{"formula": "H_1 on Co(0001)", "xc": "transition-state theory on RPBE", "remark": "the same calculation in r2SCAN+rVV10 missed its lab check on barriers; only a scale, as the barrier is under 3 kT", "hopping rate per path in the easiest direction at 400 °C [s⁻¹]": 1.2e+12}
{"formula": "Pt_1 on Ru(0001)", "xc": "transition-state theory on RPBE with r2SCAN+rVV10's prefactor", "remark": "the same calculation in r2SCAN+rVV10 missed its lab check on barriers", "hopping rate per path in the easiest direction at 25 °C [s⁻¹]": 2e+08, "hopping rate per path in the easiest direction at 100 °C [s⁻¹]": 1.3e+09, "hopping rate per path in the easiest direction at 250 °C [s⁻¹]": 1e+10, "hopping rate per path in the easiest direction at 400 °C [s⁻¹]": 3.3e+10}
{"formula": "isolated Ru adatom on Cu(100) covered with 0.25 ML of C", "xc": "transition-state theory on RPBE", "remark": "not checked against measurements; the adatom is metastable, as it's lower once it enters or rearranges the surface; the added element's arrangement is assumed; the prefactor is assumed, and may be tenfold off", "hopping rate per path in the easiest direction at 25 °C [s⁻¹]": 4e+06, "hopping rate per path in the easiest direction at 100 °C [s⁻¹]": 8.9e+07, "hopping rate per path in the easiest direction at 250 °C [s⁻¹]": 3.2e+09, "hopping rate per path in the easiest direction at 400 °C [s⁻¹]": 2.6e+10}
{"formula": "Ru monomer on W(110) with a quarter of the first-layer atoms replaced by Pb", "xc": "transition-state theory on r2SCAN+rVV10", "remark": "not checked against measurements; the adatom is metastable, as it's lower once it enters or rearranges the surface; the added element's arrangement is assumed", "hopping rate per path in the easiest direction at 25 °C [s⁻¹]": 8.3e-15, "hopping rate per path in the easiest direction at 100 °C [s⁻¹]": 1.6e-09, "hopping rate per path in the easiest direction at 250 °C [s⁻¹]": 0.0016, "hopping rate per path in the easiest direction at 400 °C [s⁻¹]": 3.5}
{"formula": "isolated Ru adatom on a pseudomorphic Nb monolayer on Mo(110)", "xc": "transition-state theory on RPBE with r2SCAN+rVV10's prefactor", "remark": "not checked against measurements; the added element's arrangement is assumed", "hopping rate per path in the easiest direction at 25 °C [s⁻¹]": 580, "hopping rate per path in the easiest direction at 100 °C [s⁻¹]": 47000, "hopping rate per path in the easiest direction at 250 °C [s⁻¹]": 7.1e+06, "hopping rate per path in the easiest direction at 400 °C [s⁻¹]": 1.1e+08}
{"formula": "Cu_1 on Rh(110)", "xc": "transition-state theory on r2SCAN+rVV10 with PBEsol's prefactor", "remark": "this method missed its lab check on barriers; the slab's magnetism may be an artefact", "hopping rate per path in the easiest direction at 25 °C [s⁻¹]": 12000, "hopping rate per path in the easiest direction at 100 °C [s⁻¹]": 580000, "hopping rate per path in the easiest direction at 250 °C [s⁻¹]": 4.7e+07, "hopping rate per path in the easiest direction at 400 °C [s⁻¹]": 5.3e+08}
{"formula": "a single Cu adatom on one layer of pseudomorphic Rh on Ir(111)", "xc": "transition-state theory on PBEsol with r2SCAN+rVV10's prefactor", "remark": "not checked against measurements; the added element's arrangement is assumed", "hopping rate per path in the easiest direction at 25 °C [s⁻¹]": 1.3e+10, "hopping rate per path in the easiest direction at 100 °C [s⁻¹]": 3.5e+10}